{"formula": "Zr6MgN", "sg": "P-1", "xc": "DFT (r2SCAN)", "N(EF) [per eV per atom]": 0.77}
{"formula": "Ga4Pd7Y3", "sg": "C2/m", "xc": "DFT (r2SCAN)", "N(EF) [per eV per atom]": 0.41}
{"formula": "La2Pd3Ga4Ge", "sg": "P-4m2", "xc": "DFT (r2SCAN)", "N(EF) [per eV per atom]": 0.56}
{"formula": "Sn2Ni2Y3", "sg": "Immm", "xc": "DFT (r2SCAN)", "N(EF) [per eV per atom]": 0.46}
{"formula": "AuNb", "sg": "P4/mmm", "xc": "DFT (r2SCAN)", "N(EF) [per eV per atom]": 0.75}
{"formula": "Bi2La4AsN2", "sg": "C2/m", "xc": "r²SCAN+rVV10", "N(EF) [per eV per atom]": 0.31}
{"formula": "Ta3Ti3N", "sg": "Fd-3m", "xc": "DFT (r2SCAN)", "N(EF) [per eV per atom]": 0.95}
{"formula": "Mn2CaSbO4", "sg": "C2/c", "xc": "r²SCAN+U", "N(EF) [per eV per atom]": 0.055}
{"formula": "CoNi2Pt", "sg": "Cm", "xc": "DFT (r2SCAN)", "N(EF) [per eV per atom]": 0.99}
{"formula": "Ni3TeSe", "sg": "P21/m", "xc": "DFT (r2SCAN)", "N(EF) [per eV per atom]": 0.60}
{"formula": "MnNbTe2", "sg": "Cmce", "xc": "r²SCAN+rVV10", "N(EF) [per eV per atom]": 0.25}
{"formula": "Ga4InCu3Sr2", "sg": "P-4m2", "xc": "DFT (r2SCAN)", "N(EF) [per eV per atom]": 0.40}